With r2SCAN+U, we obtain for Mn3CrO4 (space group P-42m) a net spin moment of 0.12 μB/atom. Calculations on diiron triselenide (space group Cc) with r²SCAN yield a net spin moment of 0.00 μB/atom. Calculations on CsLuTe₂ (space group P6₃/mmc) with r²SCAN yield a net spin moment of 0.00 μB/atom. With r²SCAN, we obtain for sodium metaperiodate (space group P2₁/c) a net spin moment of 0.00 μB/atom. With r2SCAN+rVV10, we obtain for Cu3ICl2 (space group I-4m2) a net spin moment of 0.00 μB/atom. With r²SCAN, we obtain for Rb2AgAuTe2 (space group P2/m) a net spin moment of 0.00 μB/atom. With r²SCAN, we obtain for ThRu₂P₂ (space group P4/nmm) a net spin moment of 0.00 μB/atom. With r²SCAN, we obtain for VMo₂S₄ (space group C2/m) a net spin moment of 0.00 μB/atom. With PBE, we obtain for Ti₂Rh (space group I4/mcm) a net spin moment of 0.00 μB/atom. With r2SCAN+rVV10, we obtain for palmierite-type tristrontium phosphate a net spin moment of 0.00 μB/atom. Calculations on CsRbPa₂Se₆ (space group P4/mmm) with r²SCAN yield a net spin moment of 0.00 μB/atom. With r²SCAN, we obtain for Y2NiSi2 (space group Amm2) a net spin moment of 0.10 μB/atom.